Calculated properties

We ran AM05 on B19 TiPt (Pmma) and found that its Ti spin magnetic moment m_s is 0.00 Bohr magnetons.